monoclinic MgP2 (#14) by r2SCAN meta-GGA -> ρ_calc 2.11 g/cc, signed distance to the hull of all other phases (positive above) 95 meV atom⁻¹, cohesive energy 3.27 eV/atom
chalcopyrite CuAlS2 (I-42d) by r2SCAN+rVV10 -> ρ_calc 3.53 g/cc, signed distance to the hull of all other phases (positive above) -66 meV atom⁻¹, cohesive energy 4.48 eV/atom; vs measured: density 3.47 g/cm³ (chalcopyrite)
tetragonal Li2ZnN2 (#137) by r2SCAN meta-GGA -> ρ_calc 3.42 g/cc, signed distance to the hull of all other phases (positive above) 516 meV atom⁻¹, cohesive energy 2.71 eV/atom, total density of states (TDOS) at EF 0.19 per eV per atom
LiV2F6 (P-31c) by r2SCAN+rVV10 -> ρ_calc 3.85 g/cc, signed distance to the hull of all other phases (positive above) 12 meV atom⁻¹, cohesive energy 5.11 eV/atom, total density of states (TDOS) at EF 0.48 per eV per atom